Calculated properties

According to r2SCAN+rVV10, C<sub>8</sub>H<sub>14</sub>N<sub>4</sub>O<sub>4</sub> (P-1, no. 2) has a mean electron effective mass of 5.00 m_e. According to r2SCAN, CuAg<sub>12</sub>Au<sub>3</sub> (P4/mmm, no. 123) has a plasma frequency of 7.90 eV, a rms Fermi velocity of 12.6 ×10⁵ m/s, a resistivity times mean free path of 10.3 ×10⁻¹⁶ Ω m², a lowest plasma frequency of 7.89 eV, a highest plasma frequency of 7.92 eV and a resistivity times mean free path along best axis of 10.1 ×10⁻¹⁶ Ω m². At the r2SCAN level, BaCuPu<sub>2</sub>N<sub>4</sub> (Cmcm, no. 63) shows a site moments (Cu) of -0.17 μB and a site moments (Pu) of 3.43 μB. At the r2SCAN+rVV10 level, Cs<sub>4</sub>Na<sub>2</sub>BiAs (P-6m2, no. 187) shows an electrons per atom (filled shells, As 4s) of 1.8, a band centre from the valence band top (filled shells, As 4s) of -8.40 eV, an electrons per atom (filled shells, As 4p) of 4.7 and a band centre from the valence band top (filled shells, As 4p) of -0.42 eV. According to r2SCAN, MgMo6S8 (R-3) has a field gradient Vzz (Mg) of -3.99 ×10²¹ V/m², a field gradient's asymmetry (Mg) of 0.00, a quadrupole coupling size (Mg) of 19.2 MHz, a highest NQR line (Mg) of 5.76 MHz, a field gradient Vzz (Mo) of 3.01 ×10²¹ V/m² and a field gradient's asymmetry (Mo) of 0.22. At the r2SCAN+rVV10 shifted to the HSE06 gap level, Cs<sub>2</sub>FeVS<sub>4</sub> (Fddd, no. 70) shows a refractive index at long wavelengths of 2.18, an electronic permittivity of 4.77, a refractive index at 589 nm of 2.37, a birefringence at long wavelengths of 0.434, a birefringence at 589 nm of 0.675 and an onset of direct absorption at 1 per μm of 2.94 eV. According to r2SCAN, Ca6Au5Zn (Immm) has a unscreened plasma energy of free electrons of 5.73 eV, a least unscreened plasma energy over polarisations of 5.25 eV, a lowest plasmon of 10.80 eV, a plasmonic quality −ε1/ε2 at 633 nm of 1.7, a sunlight absorbed by an opaque piece of 28 % and a daylight through a 10 nm film of 63 %. According to HSE06, LiSrCuO<sub>2</sub> (P2/c, no. 13) has a calculated band gap of 3.45 eV. At the r2SCAN+rVV10 level, La<sub>4</sub>BBrCl<sub>4</sub> (C2/m, no. 12) shows an electrons per atom (filled shells, Br 4p) of 5.3, a band centre from the Fermi level (filled shells, Br 4p) of -5.10 eV, an electrons per atom (filled shells, Cl 3p) of 5.3 and a band centre from the Fermi level (filled shells, Cl 3p) of -5.91 eV. At the r2SCAN+U+rVV10 level, RbTlMnBr<sub>6</sub> (P-31c, no. 163) shows a volume of 34.9 Å³/atom. According to HSE06, BaRh(SO<sub>4</sub>)<sub>2</sub> (P-1, no. 2) has a calculated band gap of 3.54 eV. According to r2SCAN shifted to the HSE06 gap, LaAl(PO<sub>4</sub>)<sub>2</sub> (P-3, no. 147) has a refractive index at long wavelengths of 1.68, an electronic permittivity of 2.81, a refractive index at 589 nm of 1.69, a birefringence at long wavelengths of 0.004, a birefringence at 589 nm of 0.003 and a Abbe number of 83. At the r2SCAN+rVV10 level, BaPtSb (P6<sub>3</sub>/mmc, no. 194) shows a states at the Fermi level of 0.90 per eV per atom. According to r2SCAN+rVV10 shifted to the HSE06 gap, NaIn<sub>2</sub>NpCl<sub>6</sub> (C2/m, no. 12) has a refractive index at 589 nm (nearly perpendicular to the bc plane) of 1.93, a refractive index at 589 nm (at 8° from c) of 1.93 and a refractive index at 589 nm (along b) of 1.94. At the HSE06 level, YNi<sub>2</sub>GeP (I4mm, no. 107) shows a calculated band gap of 0.00 eV. According to r2SCAN, Ba2GeS3F2 (Pnma) has a nearest neighbours (Ge–S) of 2.18 Å and a nearest neighbours (Ba–F) of 2.66 Å.